First-principles data

- cubic BaMg [#227]: WC (remark: doubtful) ⟨v$_{F}$⟩ 3.468 10⁵ m/s
- tetragonal CaZn$_{2}$In [#123]: hybrid DFT (HSE06) (remark: doubtful) ⟨v$_{F}$⟩ 9.598 10⁵ m/s
- tetragonal Zr$_{2}$AgAl [#123], uniaxially strained by +1.5% along [110]: AM05 ⟨v$_{F}$⟩ 3.601 10⁵ m/s, strain energy 1.443 meV per atom, axial stress under uniaxial loading (tensile positive) 1.674 GPa
- trigonal AuPbAs [#156]: hybrid DFT (HSE06) (remark: doubtful) ⟨v$_{F}$⟩ 10.71 10⁵ m/s
- Ti3Te [Pm-3m]: HISS (remark: doubtful) ⟨v$_{F}$⟩ 3.171 10⁵ m/s
- trigonal CV$_{2}$ [#164], uniaxially strained by +3% along [0001]: AM05 (remark: doubtful) ⟨v$_{F}$⟩ 2.014 10⁵ m/s
- trigonal NiAuBi$_{2}$ [#164], same cell size and shape as NiAuSn$_{2}$: hybrid DFT (HSE06) (remark: doubtful) ⟨v$_{F}$⟩ 9.117 10⁵ m/s
- TiNbAl2 [Fm-3m]: SCAN ⟨v$_{F}$⟩ 3.801 10⁵ m/s